CsCaCdI5 (C2/c)
functional: r2SCAN+rVV10
enthalpy of formation: -1.38 eV/atom

RbLiPb2Cl6 (R3)
functional: r2SCAN+rVV10
enthalpy of formation: -1.69 eV/atom

La3Ni8Ga (R3m)
functional: r2SCAN
enthalpy of formation: -0.27 eV/atom

Ti4Ta2Au3C3 (C2/c)
functional: r2SCAN
enthalpy of formation: -0.68 eV/atom

TaMn4Ga (F-43m)
functional: r2SCAN
enthalpy of formation: 0.00 eV/atom

Ir7Pt (Fm-3m)
functional: r2SCAN
enthalpy of formation: 0.05 eV/atom

CaMnCl4 (P2/m)
functional: r2SCAN+U+rVV10
enthalpy of formation: -2.15 eV/atom

CuZnGa (Pnma)
functional: r2SCAN
enthalpy of formation: -0.07 eV/atom

Rb3La2YO6 (C2/m)
functional: r2SCAN
enthalpy of formation: -2.86 eV/atom

ScZr3Zn6 (P21/m)
functional: r2SCAN
enthalpy of formation: -0.28 eV/atom

La3N2Cl (P63/mmc)
functional: r2SCAN
enthalpy of formation: -1.75 eV/atom

Ta4FeRu3 (I4/mmm)
functional: r2SCAN
enthalpy of formation: -0.31 eV/atom